{"compound": "monoclinic Sc5Rh2", "space_group": "C2/c", "method": "r²SCAN", "nearest neighbours (Sc–Rh) [Å]": 2.57}
{"compound": "tetragonal NbV2Sn", "space_group": "P4/mmm", "method": "r²SCAN", "permittivity at 633 nm (ε1)": 4.9, "permittivity at 633 nm (ε2)": 32}